Calculated properties

| Formula | Space group | System | Method | Remark | Result |
|---|---|---|---|---|---|
| Cu | Fm-3m | adsorbed atomic O on the (111) surface, unreconstructed, with the A step (close-packed, with a square microfacet), on the vicinal (557) surface with terraces 12.4 Å wide, one O per 7.6 Å of step | DFT (PBEsol) | not checked against measurements | step-edge binding energy E<sub>b</sub> (most favourable terrace site to most favourable step site, positive for attraction to the step) 0.21 eV; change in step energy per unit length on moving O from the terrace to the step -28 meV/Å; log₁₀(θ<sub>step</sub>/θ<sub>terrace</sub>) for the most favorable step and terrace sites in the dilute Boltzmann limit at 25 °C 3.6; log₁₀(θ<sub>step</sub>/θ<sub>terrace</sub>) for the most favorable step and terrace sites in the dilute Boltzmann limit at 200 °C 2.3; log₁₀(θ<sub>step</sub>/θ<sub>terrace</sub>) for the most favorable step and terrace sites in the dilute Boltzmann limit at 400 °C 1.6 |
| loss of Br⁻ from ReO<sub>3</sub>Br on gas-phase electron attachment to leave neutral ReO<sub>3</sub> | - | - | ωB97M-V//ωB97X-D3(BJ) | not checked against measurements | 0 K thermochemical limit for the reaction 0.17 eV |
| polar orthorhombic (Pca21) Hf<sub>0.5</sub>Zr<sub>0.5</sub>O<sub>2</sub> with Cd on 6.25% of the cation sites and compensating vacancies on 3.12% of the O sites | - | stress-free, one quasi-random Hf15Zr15Cd2O62 cell, lowest unconstrained path found for polarization reversal in 32 formula units | r²SCAN+rVV10 | - | transition-state cell volume normalized per cation site 33.50 Å3; calculated energy band gap (at the transition state) 3.62 eV |
| TiAl | P4/mmm | atomic site-swapping disorder, long-range order parameter 0.00, where 1 is ordered and 0 random | DFT (PBEsol) | - | shortest Al–Al distance 2.71 Å; shortest Al–Ti distance 2.66 Å; shortest Ti–Ti distance 2.69 Å |